Computed values

NiZn<sub>3</sub> (P6<sub>3</sub>/mmc) by DFT-r2SCAN => G 48 GPa, elastic modulus (E) 129 GPa
MgTa<sub>2</sub>O<sub>6</sub> (Pbcn) by DFT-r2SCAN => G 84 GPa, elastic modulus (E) 213 GPa
MnFe<sub>3</sub>Co<sub>4</sub> (R-3m) by DFT-r2SCAN => G 125 GPa, elastic modulus (E) 312 GPa
Hf<sub>2</sub>ZrSe<sub>6</sub> (P-31m) by r2SCAN+D4 => G 22 GPa, elastic modulus (E) 53 GPa
Na<sub>2</sub>YRu<sub>4</sub>P<sub>4</sub> (I4/mmm) by DFT-r2SCAN => G 58 GPa, elastic modulus (E) 145 GPa
ZnIn<sub>3</sub>P<sub>4</sub> (P-43m) by r2SCAN+rVV10 => G 24 GPa, elastic modulus (E) 65 GPa
Y<sub>2</sub>ScIrO<sub>6</sub> (P2<sub>1</sub>/c) by DFT-r2SCAN => G 77 GPa, elastic modulus (E) 206 GPa
Zr<sub>30</sub>BeIn<sub>4</sub>CBi<sub>18</sub> (P31m) by DFT (LDA) => G 64 GPa, elastic modulus (E) 161 GPa
Sc<sub>2</sub>NbAlC<sub>2</sub> (P6<sub>3</sub>/mmc) by DFT-r2SCAN => G 95 GPa, elastic modulus (E) 230 GPa
SrTi3O7 (P21/m) by DFT-r2SCAN => G 42 GPa, elastic modulus (E) 108 GPa
GdAg<sub>14</sub>Cd<sub>6</sub>InSn<sub>6</sub>Te<sub>14</sub>Se<sub>14</sub> (P1) by r2SCAN+rVV10 => G 12 GPa, elastic modulus (E) 33 GPa
C<sub>7</sub>N<sub>2</sub>S<sub>2</sub>F<sub>5</sub> (C2/c) by r2SCAN+rVV10 => G 7 GPa, elastic modulus (E) 18 GPa
Mg<sub>3</sub>Pt<sub>17</sub>Ga<sub>4</sub> (P422) by DFT-r2SCAN => G 73 GPa, elastic modulus (E) 197 GPa
NaBa<sub>7</sub>MnMo<sub>7</sub>O<sub>32</sub> (P-4) by r2SCAN+rVV10 => G 24 GPa, elastic modulus (E) 64 GPa
K<sub>2</sub>La<sub>8</sub>O<sub>8</sub>Te<sub>5</sub> (I4/mmm) by DFT-r2SCAN => G 29 GPa, elastic modulus (E) 75 GPa
Pt8Sn (P-31m) by DFT-r2SCAN => G 49.9 GPa, elastic modulus (E) 141 GPa
PaPt<sub>2</sub>In (P6<sub>3</sub>/mmc) by DFT-r2SCAN => G 50 GPa, elastic modulus (E) 135 GPa
KGdHfO<sub>4</sub> (Pnma) by DFT-r2SCAN => G 60 GPa, elastic modulus (E) 151 GPa
Lu<sub>6</sub>Nb<sub>3</sub>C<sub>8</sub> (P1) by DFT-r2SCAN => G 115 GPa, elastic modulus (E) 269 GPa
HfPt5Be (P4/mmm) by DFT-r2SCAN => G 90 GPa, elastic modulus (E) 239 GPa
La3Si (Cmcm) by DFT-r2SCAN => G 23 GPa, elastic modulus (E) 57 GPa
Fe<sub>2</sub>TiO<sub>5</sub> (Cmc2<sub>1</sub>) by r2SCAN+U => G 74 GPa, elastic modulus (E) 195 GPa
Ti<sub>35</sub>N<sub>36</sub> (P2/m) by DFT-r2SCAN => G 199 GPa, elastic modulus (E) 485 GPa
Lu<sub>2</sub>(CN<sub>2</sub>)<sub>3</sub> (C2/m) by DFT-r2SCAN => G 53 GPa, elastic modulus (E) 138 GPa
Rb<sub>4</sub>Nb<sub>4</sub>SbO<sub>6</sub>(B<sub>2</sub>O<sub>5</sub>)<sub>3</sub>(BO<sub>3</sub>) (P1) by DFT-r2SCAN => G 21 GPa, elastic modulus (E) 52 GPa
La<sub>2</sub>Ni<sub>2</sub>Ir (Cmce) by DFT-r2SCAN => G 16 GPa, elastic modulus (E) 44 GPa
In<sub>3</sub>Zr<sub>6</sub>N<sub>4</sub> (P-6m2) by DFT-r2SCAN => G 79 GPa, elastic modulus (E) 201 GPa
Fe<sub>5</sub>Co<sub>6</sub>Al (Immm) by DFT-r2SCAN => G 122 GPa, elastic modulus (E) 304 GPa
AgPH<sub>2</sub>S (P2<sub>1</sub>/c) by DFT-r2SCAN => G 12 GPa, elastic modulus (E) 32 GPa
TlInO<sub>2</sub> (R-3m) by DFT-r2SCAN => G 41 GPa, elastic modulus (E) 109 GPa
Lu<sub>3</sub>Nb<sub>6</sub>C<sub>8</sub> (P-31m) by DFT-r2SCAN => G 149 GPa, elastic modulus (E) 363 GPa
SrPb2NdGaTi3O12 (P1) by DFT-r2SCAN => G 50 GPa, elastic modulus (E) 125 GPa